Computed values

Within DFT-r2SCAN, Sn2IrRhSr (P4/nmm) is found to have an electronic DOS at the Fermi energy of 0.47 per eV per atom.
GaNi5La12 (Immm) was studied in DFT-r2SCAN, where its electronic DOS at the Fermi energy equals 0.87 per eV per atom.
Within DFT-r2SCAN, MgYSi2 (Pnma) is found to have an electronic DOS at the Fermi energy of 0.26 per eV per atom.
Ni2LaCa3 (C2/m) was studied in r2SCAN+rVV10, where its electronic DOS at the Fermi energy equals 0.82 per eV per atom.
Zr4PdGe (P4/mcc) was studied in DFT-r2SCAN, where its electronic DOS at the Fermi energy equals 0.68 per eV per atom.
ZnZr6O (P-1) was studied in DFT-r2SCAN, where its electronic DOS at the Fermi energy equals 0.61 per eV per atom.
ZnFe4Y (F-43m) was studied in DFT-r2SCAN, where its electronic DOS at the Fermi energy equals 0.52 per eV per atom.
ZnPtRuNb (I-4m2) was studied in DFT-r2SCAN, where its electronic DOS at the Fermi energy equals 0.34 per eV per atom.
Within DFT-r2SCAN, NiDyB4 (I4/mmm) is found to have an electronic DOS at the Fermi energy of 0.28 per eV per atom.
W2Nb (P-3m1) was studied in DFT-r2SCAN, where its electronic DOS at the Fermi energy equals 0.41 per eV per atom.
Mg2PtAl6 (P-3m1) was studied in DFT-r2SCAN, where its electronic DOS at the Fermi energy equals 0.32 per eV per atom.
Y4As3Se (I4/mmm) was studied in DFT-r2SCAN, where its electronic DOS at the Fermi energy equals 0.21 per eV per atom.
Ru2Ti3 (P4/mmm) was studied in DFT-r2SCAN, where its electronic DOS at the Fermi energy equals 0.63 per eV per atom.
SrFeCoP2 (I-4m2) was studied in DFT-r2SCAN, where its electronic DOS at the Fermi energy equals 0.36 per eV per atom.
MoW2Nb3 (Cmmm) was studied in DFT-r2SCAN, where its electronic DOS at the Fermi energy equals 0.55 per eV per atom.
Within DFT-r2SCAN, HgRa2F8 (Immm) is found to have an electronic DOS at the Fermi energy of 0.58 per eV per atom.
Ga5ZnMg2 (Pbam) was studied in DFT-r2SCAN, where its electronic DOS at the Fermi energy equals 0.32 per eV per atom.
Rh20La6P13 (P-3) was studied in DFT-r2SCAN, where its electronic DOS at the Fermi energy equals 0.65 per eV per atom.
Ga4Au2Zr3 (C2/m) was studied in DFT-r2SCAN, where its electronic DOS at the Fermi energy equals 0.44 per eV per atom.
PtPdZr2 (Amm2) was studied in DFT-r2SCAN, where its electronic DOS at the Fermi energy equals 0.41 per eV per atom.
Within DFT-r2SCAN, SmCr4Al8 (I4/mmm) is found to have an electronic DOS at the Fermi energy of 0.27 per eV per atom.
Within DFT-r2SCAN, InMgCa2 (Fm-3m) is found to have an electronic DOS at the Fermi energy of 0.46 per eV per atom.
Ba8Au2In3 (Cmmm) was studied in DFT-r2SCAN, where its electronic DOS at the Fermi energy equals 0.95 per eV per atom.
Within DFT-r2SCAN, Ru3W (Pmmn) is found to have an electronic DOS at the Fermi energy of 0.99 per eV per atom.